{"compound": "BaAg2MnV2O8", "space_group": "P-3", "system": "(10-10) surface, ending in AgO (out of AgVO2) over VO (out of AgVO2) and O, from the bulk band edges", "method": "HSE06", "E_vac − E_VBM [eV]": 6.40}
{"compound": "Na2PbI4", "space_group": "Cmmm", "system": "point defect V_Pb", "method": "HSE06", "(+2/+1) defect level above the top of the valence band [eV]": 0.04, "(+2/+1) defect level below the bottom of the conduction band [eV]": 3.52}
{"compound": "PtSi3P2", "space_group": "P1", "system": "(014) surface, ending in PtSi2.5P1.5 (out of PtSi3P2) over PtSi3P2, from the bulk band edges", "method": "HSE06", "E_vac − E_VBM [eV]": 5.07}
{"compound": "ZnInGaO4", "space_group": "R3m", "system": "Ta on In's site", "method": "HSE06", "remark": "further charges may be stable", "(+2/+1) defect level above the top of the valence band [eV]": 2.92, "(+2/+1) defect level below the bottom of the conduction band [eV]": 0.11, "(+1/0) defect level above the top of the valence band [eV]": 3.00, "(+1/0) defect level below the bottom of the conduction band [eV]": 0.03}
{"compound": "cubic diamond (carbon)", "system": "Sn_C-Al_C pair", "method": "r2SCAN", "binding energy for Al_C^+1 + Sn_C^0 → (Al_C–Sn_C)^+1 (isolated defects minus complex) [eV]": 3.64, "binding energy for Al_C^0 + Sn_C^0 → (Al_C–Sn_C)^0 (isolated defects minus complex) [eV]": 0.84, "binding energy for Al_C^-1 + Sn_C^0 → (Al_C–Sn_C)^-1 (isolated defects minus complex) [eV]": -1.70}
{"compound": "Y3Al5O12 (YAG)", "system": "B_i migration, garnet, q=+3", "method": "r2SCAN", "remark": "this method missed its lab check", "migration barrier in all three dimensions [eV]": 1.27}
{"compound": "Cu2InAlSeS3", "space_group": "P1", "system": "(10-1) surface, ending in Cu over Se, from the bulk band edges", "method": "HSE06", "electron affinity [eV]": 4.16}
{"compound": "Al0.733Mn0.267Sb", "space_group": "F-43m", "system": "random alloy", "method": "r²SCAN+rVV10", "alloy formation energy relative to the end members [meV atom⁻¹]": 22.5, "solid-solution interaction parameter W [eV per shared site]": 0.231, "total spin moment per atom [Bohr magnetons per atom]": 0.53, "volumetric mass density [g cm⁻³]": 4.43, "volume expansion relative to Vegard's rule [%]": 0.1}